DFT results

When La2Ni2SbAs [P-6m2] is calculated with r2SCAN, the C11 is 158 GPa, the C12 is 93.6 GPa, the C13 is 61.3 GPa, the C33 is 121 GPa and the C44 is 44.7 GPa.
When Ca3YIn2 [Pmc2_1] is calculated with r2SCAN, the C44 is 14.7 GPa, the C55 is 29.0 GPa and the C66 is 25.1 GPa.
We ran r2SCAN on Ba2SnOF6 [Cc] and found that its C46 is 3.5 GPa.
We ran r²SCAN+rVV10 on CaCuBi [P6_3/mmc] and found that its C11 is 133 GPa, its C12 is 49.6 GPa, its C13 is 23.5 GPa, its C33 is 61.5 GPa and its C44 is 28.8 GPa.
We ran r2SCAN on YAg2Al2 [P4/nmm] and found that its C11 is 124 GPa, its C12 is 64.0 GPa, its C13 is 83.1 GPa, its C33 is 115 GPa, its C44 is 42.2 GPa and its C66 is 40.1 GPa.
When VSbO2 [C2/m] is calculated with r²SCAN+U, the C11 is 239 GPa, the C12 is 89.4 GPa, the C13 is 70.5 GPa, the C22 is 254 GPa, the C23 is 65.7 GPa and the C33 is 334 GPa.
When La2NiCuZn4 [Amm2] is calculated with r2SCAN, the C11 is 101 GPa, the C12 is 79.0 GPa, the C13 is 43.6 GPa, the C22 is 126 GPa, the C23 is 59.6 GPa and the C33 is 100 GPa.
We ran r²SCAN+U on Ba3Fe2ScO9 [P-3m1] and found that its C11 is 252 GPa, its C12 is 80.2 GPa, its C13 is 70.5 GPa, its C33 is 273 GPa, its C44 is 78.2 GPa and its C14 is 17.6 GPa.
We ran r2SCAN on Ru4IrGa5 [P4/mmm] and found that its C11 is 348 GPa, its C12 is 169 GPa, its C13 is 171 GPa, its C33 is 351 GPa, its C44 is 115 GPa and its C66 is 118 GPa.
We ran r2SCAN on Ca2Ir4CuGe3 [P-4m2] and found that its C11 is 214 GPa, its C12 is 101 GPa, its C13 is 131 GPa, its C33 is 221 GPa, its C44 is 46.4 GPa and its C66 is 64.6 GPa.
We ran r2SCAN on iron trialuminide [Cmcm] and found that its C11 is 149 GPa, its C12 is 76.1 GPa, its C13 is 65.1 GPa, its C22 is 266 GPa, its C23 is 59.8 GPa and its C33 is 214 GPa.
When Co2Fe3P6TeO24 [P1] is calculated with r²SCAN+U, the C11 is 170 GPa, the C12 is 79.2 GPa, the C13 is 80.1 GPa, the C22 is 194 GPa, the C23 is 94.9 GPa and the C33 is 207 GPa.
When Ba2SrGa [P4/mmm] is calculated with r2SCAN, the C11 is 34.3 GPa, the C12 is 7.0 GPa, the C13 is 9.2 GPa, the C33 is 20.3 GPa, the C44 is 9.9 GPa and the C66 is 11.1 GPa.
We ran r²SCAN+rVV10 on cubic caesium cadmium chloride and found that its C11 is 69.9 GPa, its C12 is 22.8 GPa and its C44 is 15.8 GPa.
When Pr10C4Br15 [P-1] is calculated with r²SCAN+rVV10, the C24 is 3.5 GPa, the C25 is 0.8 GPa, the C26 is 0.2 GPa, the C34 is 2.7 GPa, the C35 is 1.5 GPa and the C36 is -4.6 GPa.
We ran r²SCAN+U on Ba2Sr2Fe4O11 [Cmmm] and found that its C44 is 85.2 GPa, its C55 is 114 GPa and its C66 is 81.8 GPa.
We ran r²SCAN+rVV10 on Ba2TiSe3S [Immm] and found that its C11 is 107 GPa, its C12 is 40.0 GPa, its C13 is 33.5 GPa, its C22 is 106 GPa, its C23 is 25.5 GPa and its C33 is 104 GPa.
We ran r2SCAN on SrCuScSeS2 [Cmcm] (remark: elastically unstable) and found that its C11 is 144 GPa, its C12 is 40.6 GPa, its C13 is 24.3 GPa, its C22 is 93.9 GPa, its C23 is 25.3 GPa and its C33 is 112 GPa.
We ran r²SCAN+U on FeTi5(PO4)6 [P1] and found that its C11 is 162 GPa, its C12 is 119 GPa, its C13 is 108 GPa, its C22 is 189 GPa, its C23 is 101 GPa and its C33 is 216 GPa.
We ran r2SCAN on YNbFe4 [F-43m] and found that its C11 is 198 GPa, its C12 is 78.7 GPa and its C44 is 76.9 GPa.
When Bi2MnPtO8 [Cmmm] is calculated with r2SCAN, the C44 is 55.6 GPa, the C55 is 93.8 GPa and the C66 is 23.5 GPa.
When Ag4Zn2Ga [Cmmm] is calculated with r2SCAN, the C44 is 43.2 GPa, the C55 is 33.3 GPa and the C66 is 46.3 GPa.
We ran r2SCAN on Zr8Cu3Zn [P4/mmm] and found that its C11 is 174 GPa, its C12 is 67.8 GPa, its C13 is 93.4 GPa, its C33 is 143 GPa, its C44 is 65.6 GPa and its C66 is 32.8 GPa.
We ran r2SCAN on BaMoON2 [C222_1] and found that its C44 is 54.1 GPa, its C55 is 57.5 GPa and its C66 is 54.9 GPa.